Computed values

- tetragonal PrSi₂ (praseodymium disilicide) in I4₁/amd, no. 141: r2SCAN electron occupation of the 5d subshell per praseodymium atom 2.3, barycentre of the filled part of the Pr 5d band referenced to the Fermi energy -2.86 eV, electron occupation of the 3p subshell per silicon atom 2.8, barycentre of the filled part of the Si 3p band referenced to the Fermi energy -4.14 eV
- trigonal Rh₂Ir₂Cu in P-3m1, no. 164: r2SCAN bulk modulus B 280 GPa